Within PBE, WSiC2 (P3m1) is found to have an average volume per atom of 11.8 Å³/atom.

Within PBE, Au2AgInSn (P-6m2, no. 187) is found to have an average volume per atom of 23.3 Å³/atom.